Simulation summary

carbon substituting for oxygen together with added hydrogen near the amorphous HfO2/amorphous InGa3Zn2O8 interface, a-HfO2 side of interface 1, d = 0.1 Å / r2SCAN meta-GGA (remark: one site in one model; one charge is only metastable; the glass itself may hold the carrier; the same calculation in HSE06 missed its lab check) / trap energy ET − EV for the 0/-1 transition, with respect to the a-InGa3Zn2O8 valence band 2.12 eV
La on Al's site near the interface of amorphous Al2O3 on amorphous InGa3Zn2O8, 0.4 Å into the amorphous InGa3Zn2O8 from interface 1, at a site bonded to 5 O / HSE06 hybrid DFT (remark: one site in one model; a metastable level; the glass itself may hold the carrier; includes a wider rearrangement of the stack; involves a charge at which the stack's own anions bond to each other; not converged with the cell's size) / trap energy ET − EV for the +2/+1 transition, with respect to the a-InGa3Zn2O8 valence band 2.61 eV / EC − Et (+2/+1, a-InGa3Zn2O8) 0.25 eV / trap energy ET − EV for the +2/+1 transition, with respect to the a-Al2O3 valence band 2.35 eV / EC − Et (+2/+1, a-Al2O3) 3.08 eV